First-principles data

According to optB86b-vdW, bilayer WSSe along the AbA BcB → AbA CaC sliding path (bottom layer Se-W-S, top layer S-W-Se, read upward) (biaxial strain ε = +4%, site order: bottom to top, uppercase = anion) (remark: not checked against measurements; sensitive to the choice of valence shells) has a line energy of a shear domain wall in the Frenkel-Kontorova model of 0.895 eV/nm, a γDW (tensile, Frenkel-Kontorova) of 1.417 eV/nm and a width of a tensile stacking boundary according to the Frenkel-Kontorova model of 5.69 nm.